Calculated properties

rhombohedral MgGaSbS (space group R3m) by r2SCAN -> formation energy -0.8 eV/atom
monoclinic MnFe$_{4}$Pt$_{3}$ (space group Pm) by HSE06 (remark: doubtful: it includes the strain energy of another functional's geometry) -> formation energy -0.2 eV/atom
BaTiH4 (space group R-3m) by HSE06 -> formation energy -0.2 eV/atom
orthorhombic Zn$_{5}$CdSnO$_{8}$ (space group Immm) by MACE-MPA-0 (machine-learned potential) -> formation energy -1.4 eV/atom
tetragonal BaPtHgGa$_{2}$ (space group I$\bar{4}$m2) by vdW-DF2 (remark: doubtful: it relaxed to a cell whose proportions differ from the given one's by over 8%) -> formation energy -0.5 eV/atom
orthorhombic In$_{3}$BSb$_{4}$ (space group Amm2) by LAK (remark: doubtful: it includes the strain energy of another functional's geometry) -> formation energy 0.1 eV/atom
trigonal NaLiZnTe$_{2}$ (space group P3m1) by r2SCAN -> formation energy -0.9 eV/atom
orthorhombic HfGeO$_{4}$ (space group Cmmm) by LDA -> formation energy -2.9 eV/atom
tetragonal Zr$_{5}$MoCu$_{2}$ (space group I4/mmm) by OFR2 (remark: doubtful: it includes the strain energy of another functional's geometry) -> formation energy 0.0 eV/atom
cubic MnRuPt$_{6}$ (space group Fm$\bar{3}$m) by SevenNet-l3i5 (machine-learned potential) -> formation energy -0.2 eV/atom
CsTaN2O8 (space group C2/m) by HSE06 -> formation energy -0.9 eV/atom
orthorhombic RuPd$_{3}$Ir$_{2}$Si$_{3}$ (space group Ima2) by PBEsol -> formation energy -0.5 eV/atom
hexagonal LaRuZn (space group P$\bar{6}$2m) by SevenNet-0 (machine-learned potential) -> formation energy -0.3 eV/atom
Cd3Al2Se6 (space group R3) by HSE06 -> formation energy -0.8 eV/atom
rhombohedral Cs$_{2}$Rb$_{2}$KCuP$_{2}$ (space group R$\bar{3}$m) by LDA (remark: doubtful: it includes the strain energy of another functional's geometry) -> formation energy -0.3 eV/atom
trigonal PdTeSe (space group P$\bar{3}$m1) by vdW-DF (remark: doubtful: it includes the strain energy of another functional's geometry) -> formation energy -0.1 eV/atom
rhombohedral Nb$_{4}$SiC$_{5}$ (space group R3m) by SevenNet-0 (machine-learned potential) (remark: doubtful: it includes the strain energy of another functional's geometry) -> formation energy 0.3 eV/atom
TiNbCo5Al (space group Pmm2) by LDA -> formation energy -0.4 eV/atom
Ge5Si3C6 (space group Cm) by PET-OMat-S (machine-learned potential) -> formation energy 0.4 eV/atom
trigonal Zr$_{2}$MoSn$_{2}$Se$_{10}$ (space group P3m1) by rev-vdW-DF2 -> formation energy -0.7 eV/atom
orthorhombic FeGaSi$_{2}$ (space group Cmcm) by r²SCAN-L (remark: doubtful: it includes the strain energy of another functional's geometry) -> formation energy -0.1 eV/atom
monoclinic Sn$_{4}$Ge$_{7}$C$_{5}$ (space group Pm) by vdW-DF-C09 (remark: doubtful: it includes the strain energy of another functional's geometry) -> formation energy 0.6 eV/atom
PbLaPSe (space group R3m) by PBEsol -> formation energy -1.1 eV/atom
trigonal Hf$_{3}$Zr$_{2}$RuN$_{6}$ (space group P3m1) by SOGGA11 -> formation energy -1.3 eV/atom